First-principles data

compound  symmetry  system  theory  remark  isotropic ⁶⁹Ga hyperfine coupling a [MHz]  axial ⁶⁹Ga hyperfine coupling b (A∥ = a + 2b) [MHz]
GaN  -  potassium substituting for gallium, charge -1, spin 1/2, about Cs symmetry, nucleus: Ga with 4 N at 1.94 to 1.98 Å, 4.95 Å from the atom with the most spin  HSE06  the isotropic part lacks core polarization  -4.66  0.18
beta-Ga2O3  C2/m  strontium substituting for gallium, charge +1, spin 1, on the Ga site with 6 O at a mean 2.00 Å, about Cs symmetry, nucleus: Ga with 6 O at 1.93 to 2.07 Å, 2.07 Å from the atom with the most spin, mean of 2 alike  HSE06  a lower, rearranged state exists; the isotropic part lacks core polarization  -17.0  0.28